Computed values

[MACE-MPA-0 (machine-learned potential)] orthorhombic SrPtGe3 [Fmm2, no. 42]: maximum phonon frequency at Γ (simulation cell) = 207.4 cm⁻¹
[DFT (PBEsol)] monoclinic MgLaAgP2 [Cm, no. 8]: maximum phonon frequency at Γ (simulation cell) = 313.4 cm⁻¹